Computed values

Compound, Space group, Theory, Theoretical excess of the least direct gap over the band gap by DD-RSH-CAM [eV]
CaGa2P2, P63/mmc, DD-RSH-CAM with spin-orbit coupling, 0.84
BaRe2O7, C2/c, DD-RSH-CAM with spin-orbit coupling, 0.00